[r2SCAN] Rb₂MoO₂F₄ in No. 40: hole mass (along c) = 4.4 m_e